According to DFT-PBEsol, ordered SrZr0.5Ti0.5O3 (space group No. 127) (remark: doubtful) has a hole conductivity effective mass (directional harmonic mean) of 1.010 mₑ.